Simulation summary

At the LAK + Landauer transport level, interstitial C at the asymmetric 64° grain boundary (8 -9 1 12)/(3 2 -5 -18) in hcp Ru (site ranked 55 of 106 from the most stable by a learned potential, 0.8 solute atoms per nm²) (remark: the same calculation in r2SCAN missed its lab check on pure metals' clean boundaries) shows a specific resistance added to the clean boundary's of 0.021 fΩ m², a specific resistance of 0.720 fΩ m², a mean electron reflection probability (incident from the (8 -9 1 12) grain) of 54.6 %, a mean electron reflection probability (incident from the (3 2 -5 -18) grain) of 56.4 % and a Landauer conductance per area of 0.7710 ×10¹⁵ S/m².
At the transition-state theory on ωB97M-V//PBE0-D3(BJ) level, the gas-phase reaction Nb(OiPr)5 + H2O → Nb(OH)(OiPr)4 + iPrOH (remark: not checked against measurements; the saddle lies below the separated products; the reactants first form a complex; the barrier from the reactants' complex may be much higher) shows a log10 of the rate per molecule in s⁻¹ under 100 Pa of the co-reactant (200 °C) of 3.2, a log10 of the rate per molecule in s⁻¹ under 100 Pa of the co-reactant (300 °C) of 2.9 and a log10 of the rate per molecule in s⁻¹ under 100 Pa of the co-reactant (400 °C) of 2.7.
At the rev-vdW-DF2//r2SCAN+rVV10 level, the reaction PH2(tBu) → C4H10P* + H* (by P-H scission, with the H going to the surface's O, opening one of the surface's Si-O bonds; PH2(tBu) = (tert-butyl)phosphine) on dried a-SiO₂ with strained, exposed Si sites and 1.4 free OH/nm² (1.45 nm² of surface per supercell) (remark: r2SCAN+rVV10 missed its lab check on barriers; one patch of a glass that a learned potential made; the slab has a lower form) shows an activation barrier (from the adsorbed state) of 0.91 eV and a transition-state energy (relative to the separated reactants) of -0.27 eV.
According to PBE0-D3(BJ)/SMD//B3LYP-D4, the aqueous Si(OH)₂F-OSiH₃ + OH⁻ reaction (Si–O cleavage, SiO₂ cluster model) (extra explicit waters: 2, etchant: 1 M, mechanism: associative) (remark: this method missed its lab check; the change with temperature is unreliable) has a log10 of the Eyring rate per bond in s⁻¹ (80 °C, 1 mol/L of etchant) of 3.8.
According to LAK on r2SCAN geometries, an O atom (bonded to 2 Ga and 1 Zn; 2.39 Å from the defect) at interstitial H (charge -1; as H on metal; nearest metals Ga at 1.8 Å, Zn at 1.8 Å, Zn at 2.0 Å, Ga at 2.7 Å and In at 3.5 Å) in amorphous phase of InGaZnO₄ (270 K/ps quench) (remark: such values missed their lab check; a learned potential made the glass; usually not the lowest form at this charge) has a quadrupole coupling C_Q of ¹⁷O of 4.04 MHz.
At the binary-encounter-Bethe (BEB) theory on Hartree-Fock orbitals with an ωB97M-V threshold level, gaseous TiHCl3 (name: trichlorohydridotitanium) (remark: not checked against measurements; Hartree-Fock's electronic state may differ from DFT's) shows a total electron-impact ionization cross section at 12 eV of 0.00335 Å², a total electron-impact ionization cross section at 15 eV of 0.882 Å², a total electron-impact ionization cross section at 20 eV of 4.06 Å², a total electron-impact ionization cross section at 30 eV of 8.12 Å², a total electron-impact ionization cross section at 50 eV of 11.4 Å² and a total electron-impact ionization cross section at 70 eV of 12.1 Å².
At the PBEsol ΔSCF on r2SCAN+rVV10 geometries level, an N atom (bonded to 2 C and Ta; N-C 1.46 Å, N-Ta 2.04 Å; one of 3 alike) of intact adsorbed Ta(NMe2)5 on clean Si-Co-Si trilayer-terminated CoSi₂(111) (adsorbed at an areal density of 0.91/nm²) (remark: its lab check passed, but had no case like this; at best metastable, as a reacted form is lower; the hole is probably overscreened in this small cell) shows a core-level N 1s binding energy (from the Fermi level, calibrated to one measured line) of 398.34 eV.
According to ωB97M-V//r2SCAN+rVV10, the reaction O-H* + Ru(tmm)(CO)3 → O-Ru(CO)3(tmm·H)* (Ru(tmm)(CO)3 = tricarbonyl(trimethylenemethane)ruthenium) at a full inhibitor layer of pyridine (bound by pyridine + H* → C5H6N*; 1.4 per nm²) on amorphous TiO₂ with 4.1 OH per 100 Å² of surface (1.46 nm² of surface per supercell) (remark: not checked against measurements; one patch of a glass that a learned potential made; the reference layer relaxed to a lower form) has a reaction energy (from the separated reactants to the adsorbed products) of -0.57 eV.
At the ωB97M-V//ωB97X-D3(BJ) level, gaseous Ru(dmbd)(CO)2⁺ (cation of: dicarbonyl(2,3-dimethylbutadiene)ruthenium) shows a ground-state spin multiplicity of 2.
According to ωB97M-V/SMD//B3LYP-D4, the aqueous cleavage of the Si-O bond of Si(OH)3-OSi(OH)3 (a cluster model of SiO2) by F⁻ (1 further explicit water, etchant at 1 mol/L, associative path) (remark: this method missed its lab check; with so few waters the separated reactants lie too high, so the etchant seems too reactive) has a gas-phase electronic part of the Gibbs energy barrier at 25 °C of 67.6 kJ/mol, a continuum solvation part of the Gibbs energy barrier at 25 °C of -15.1 kJ/mol, a zero-point part of the Gibbs energy barrier at 25 °C of -3.0 kJ/mol, a thermal enthalpy part of the Gibbs energy barrier at 25 °C of 0.8 kJ/mol and an entropic (-TΔS) part of the Gibbs energy barrier at 25 °C of -2.9 kJ/mol.
At the r2SCAN + a Boltzmann size-effect model level, D011 NiAl₃ (J ∥ [100] on (011), single crystal, Fuchs-Sondheimer-type diffuse surfaces with p = 0) (remark: not checked against measurements; its bulk resistivity comes from a calculation that missed its lab check) shows a thin-film resistivity at 295 K (5 nm thick) of 31.2 μΩ cm, a thin-film resistivity at 295 K (10 nm thick) of 22.9 μΩ cm and a thin-film resistivity at 295 K (20 nm thick) of 18.5 μΩ cm.
At the ωB97M-V without VV10//ωB97X-D3(BJ) level, gaseous PtBr2 (name: platinum dibromide) (remark: not checked against measurements) shows a mean static electronic polarizability of 13.5 Å³.
According to r2SCAN, N on O's site in amorphous In2O3 (charge 0, with N bonded to In at 2.15 Å, In at 2.18 Å, In at 2.21 Å, In at 2.61 Å) (remark: a learned potential made the glass) has a Bader charge of that N of -1.14 e.
According to LDA on PBEsol geometries, Al randomly substituted for Cu in monoclinic AlCu (space group C2/m, no. 12) (6% of Cu sites, equivalent to 3.0 per 100 total lattice sites) has a density of states at the Fermi level of 0.24 states/(eV atom).
At the rev-vdW-DF2 level, a van der Waals stack of 3 WS₂ monolayers in AbA/BcB/AbA registry (stacking sequence read from the bottom up, capital letters denote anions) (remark: not checked against measurements) shows a lattice constant (fixed at the lone layer's) of 3.170 Å, an interlayer binding energy (per interface) of 22.44 meV/Å², an electrostatic potential step (vacuum above minus below) of 0.0 mV and an out-of-plane 2D polarization (positive upward) of 0.000 pC/m.
At the r2SCAN level, near-interface Si dangling bond (back bonds: 2 N, 1 O) in Si₄O₅N₂ on Si(001) (1.9 Å into the amorphous Si4O5N2 from interface 1, total charge 0, reaction: Si-H + NH3 → Si-NH2 + H2) (remark: one path at one site in one model; an end point may not be fully relaxed; the path dips below its start; not checked against measurements) shows an energy of the initial state relative to the neutral passivated site alone and NH3 in the gas of -0.24 eV.
At the r2SCAN ΔSCF level, Ge on C's site in C (space group Fd-3m) (charge 0, atom: C with 3 C at 1.51 Å and 1 Ge at 1.77 Å, 1.8 Å from the defect) (remark: such values missed their lab check; r2SCAN's shift here is over 25% off that measured for like bonds) shows a core-level C 1s binding-energy shift (relative to the perfect crystal) of -1.09 eV, an initial-state part of the C 1s shift (relative to the perfect crystal) of -1.05 eV and a final-state (screening) part of the C 1s shift (relative to the perfect crystal) of -0.04 eV.
At the RPBE on rescaled r2SCAN geometries level, an unsupported (001) film with a thickness of 1.11 nm, made of orthorhombic NiSi (space group Pnma, no. 62) (16 atomic planes, Si termination top and bottom, bulk-truncated d12(Si–Ni) = 0.59 Å, 300 K, I ∥ [010]) (remark: not checked against measurements) shows a ballistic conductance per width of 7.65 G₀/nm, a ballistic conductance per cross-sectional area of 0.524 ×10¹⁵ S/m², a ratio to the bulk's ballistic conductance per area of 0.930 and a ratio to the bulk's conductivity (at the same constant relaxation time) of 0.687.
At the r2SCAN+SOC level, Au3Cd (space group Pm-3m) (r2SCAN structure) shows a mean Fermi velocity of 12.7 ×10⁵ m/s.
At the PBEsol on rescaled r2SCAN geometries level, cleavage through a sheet of Y on Al sites in the (111) plane of Al (space group Fm-3m) (3.63 Y per nm² or 1 per 4 primitive cells of the plane, neutral cell, cut between atomic planes 2.30 Å apart) (remark: the same calculation in r2SCAN missed its lab check) shows a change in the relaxed work of separation per Y atom (its segregation energy from the crystal to the new surface, negative if it embrittles) of -0.15 eV and a relative change in the relaxed work of separation (from the pure crystal's) of -4.5 %.
At the LDA on r2SCAN geometries level, slip by 1/6[11-2] on (111) in Pd (space group Fm-3m) (remark: not checked against measurements) shows a unstable stacking fault energy (relaxed only along the normal) of 271 mJ/m² and a fault energy after the whole slip (relaxed only along the normal) of 181 mJ/m².
According to r2SCAN, the complex formed by a Li-on-Zn substitution and a vacancy on the Zn sublattice in wurtzite ZnO (lowest-energy state along the hop path) (remark: the pair may not be bound; a rival form or path lies close; an unsure charge correction; not checked against measurements) has a relaxation volume (charge -3, Fermi level at the valence band top) of -2.0 Å³ and a relaxation volume (charge -3, Fermi level at the conduction band bottom) of -6.9 Å³.
According to transition-state theory on HSE06-D3(BJ)//r2SCAN+rVV10, the reaction H2(g) + CH3* → H* + CH4(g) (exchange with a surface group; the molecule's H atom bonds to the surface group's C atom, and the rest of the molecule stays on the surface) at a surface Ga atom on otherwise bare GaN(10-10) (neighbouring N site occupied by H, cell area 1.32 nm²) (remark: not checked against measurements) has a log10 of the rate of crossing the barrier in s⁻¹ (from the gas at 1 Torr, per free site, 700 °C) of -2.1, a log10 of the rate of crossing the barrier in s⁻¹ (from the gas at 1 Torr, per free site, 900 °C) of -1.2 and a log10 of the rate of crossing the barrier in s⁻¹ (from the gas at 1 Torr, per free site, 1100 °C) of -0.5.
According to CCSD(T)//ωB97X-D3(BJ), the gas-phase formation of Al(CH₃)₂I and AlClI₂ from Al(CH₃)₂Cl and AlI₃ via ligand exchange (remark: not checked against measurements) has a reaction enthalpy at 298 K of 2.7 kJ/mol.